DFT results

clean (111) surface of rhodium, surface Rh atom (bonded to 9 Rh, and to O of the adsorbate; 0.1 Å above the adsorbate-free surface's top heavy atom; one of 3 alike) beside intact adsorbed O3, surface coverage 1.01 nm⁻²
functional: PBEsol ΔSCF on r2SCAN+rVV10 geometries
remark: at best metastable, as a reacted form is lower
Rh 3d5/2 core-electron binding energy (CEBE) from EF on a scale anchored to one measured line: 307.26 eV
EB(Rh 3d5/2) − EB(substrate Rh 3d5/2): 0.04 eV